| Compound | Space group | Theory | Formation enthalpy [eV per atom] |
|---|---|---|---|
| Y5Zn2Sn intermetallic | I4/mcm, no. 140 | DFT-r2SCAN | -0.49 |
| sodium copper manganese telluride (NaCuMnTe3) | P2_1/m, no. 11 | r2SCAN+rVV10 | -0.49 |
| scandium tin carbide (Sc9Sn3C2) | P-3m1, no. 164 | DFT-r2SCAN | -0.76 |
| Zr5MoRh4 intermetallic | P4/mmm, no. 123 | DFT-r2SCAN | -0.68 |
| zirconium selenide (ZrSe2) | P-6m2, no. 187 | r2SCAN+rVV10 | -1.48 |
| Ca2YSnN | P4/mmm | DFT-r2SCAN | -1.18 |
| FrIn(SeO4)2 | P-3, no. 147 | DFT-r2SCAN | -1.21 |
| Sr2Pd2Bi intermetallic | C2/c, no. 15 | r2SCAN+rVV10 | -0.76 |
| lead gallium bromide (PbGa2Br4) | Cmmm, no. 65 | r2SCAN+rVV10 | -0.69 |
| Ag2Ga5 | R-3m | DFT-r2SCAN | 0.16 |
| Mg4RhPd2Ag intermetallic | R-3m, no. 166 | DFT-r2SCAN | -0.53 |
| Ni8Al2Sb | C2/m | DFT-r2SCAN | -0.27 |
| C30H40FeN2S6 | P-1, no. 2 | r2SCAN+rVV10 | -0.07 |
| CrAsSe3 | Pnma, no. 62 | r2SCAN+rVV10 | -0.49 |
| Zr3PtCu2Al3 intermetallic | P-62m, no. 189 | DFT-r2SCAN | -0.71 |
| titanium iridium silicide (TiIrSi) | Pnma, no. 62 | DFT-r2SCAN | -1.07 |
| EuTl3 | P63/mmc | DFT-r2SCAN | -0.33 |
| NbIr intermetallic | P2_1/m, no. 11 | DFT-r2SCAN | -0.59 |
| SmCoGa2 | Cmmm | DFT-r2SCAN | -0.54 |
| scandium nickel boride (ScNi6B4) | I-42m, no. 121 | DFT-r2SCAN | -0.33 |
| PdSc7Br12 | R-3 | r2SCAN+rVV10 | -1.68 |
| Ba3Sb2P | P-62m, no. 189 | r2SCAN+rVV10 | -1.22 |
| strontium mercury protactinium chloride (SrHgPaCl6) | P-31c, no. 163 | r2SCAN+rVV10 | -2.12 |
| La3Mg2Ni4 intermetallic | C2/m, no. 12 | DFT-r2SCAN | -0.19 |